* Pt3Au2Cu4 (No. 12), (1 0 0)-oriented surface, 12.0-Å-thick slab: r²SCAN surface energy per unit area 1.73 J/m^2
* Mg2NbPd3 (No. 123), (1 0 1)-oriented surface, 8.5-Å-thick slab: PBEsol surface energy per unit area 1.85 J/m^2
* Li3Tl2Br5 (C2/m), (010) surface, 4.2 Å film: HISS (remark: doubtful: it includes the strain energy of another functional's geometry) surface energy per unit area 0.14 J/m^2
* ScZr2Ni2 (No. 127), (1 0 0)-oriented surface, 10.9-Å-thick slab: HSE06 (remark: doubtful: it includes the strain energy of another functional's geometry) surface energy per unit area 1.60 J/m^2
* FeB-type ZrGe, (0 0 1)-oriented surface, 5.4-Å-thick slab: r²SCAN+SOC (remark: doubtful: it includes the strain energy of another functional's geometry) surface energy per unit area 1.36 J/m^2
* Ca4La (R-3m), (11-20) surface, 5.7 Å film: HSE06 (remark: doubtful: it includes the strain energy of another functional's geometry) surface energy per unit area 0.57 J/m^2
* FeRhPd (P4/nmm), (110) surface, 7.6 Å film: MACE-MPA-0 (machine-learned potential) surface energy per unit area 1.86 J/m^2
* ZrIrAs (No. 44), (1 0 0)-oriented surface, 4.1-Å-thick slab: PBEsol surface energy per unit area 1.81 J/m^2
* IrSb2 (No. 14), (0 1 0)-oriented surface, 6.6-Å-thick slab: SCAN+rVV10 (remark: doubtful: it includes the strain energy of another functional's geometry) surface energy per unit area 1.34 J/m^2
* Hf2NiCu3Ga2 (P3m1), (11-20) surface, 8.2 Å film: MACE-MPA-0 (machine-learned potential) surface energy per unit area 1.56 J/m^2
* Y2Sc2AlN5 (No. 12), (1 0 0)-oriented surface, 18.8-Å-thick slab: PBEsol surface energy per unit area 2.93 J/m^2
* Cr8Rh (No. 139), (1 0 1)-oriented surface, 5.4-Å-thick slab: HISS (remark: doubtful: it includes the strain energy of another functional's geometry) surface energy per unit area 3.41 J/m^2
* MgZn2O3 (No. 164), (10-10)-oriented surface, 10.4-Å-thick slab: MACE-MPA-0 (machine-learned potential) surface energy per unit area 1.97 J/m^2
* Ru2IrSi3 (No. 123), (1 0 1)-oriented surface, 5.6-Å-thick slab: PET-OMat-S (machine-learned potential) surface energy per unit area 1.75 J/m^2
* LaAgO (No. 129), (1 0 0)-oriented surface, 12.0-Å-thick slab: LDA (remark: doubtful: it includes the strain energy of another functional's geometry) surface energy per unit area 0.64 J/m^2
* AuAg3 (No. 12), (0 1 0)-oriented surface, 5.7-Å-thick slab: PBEsol surface energy per unit area 1.20 J/m^2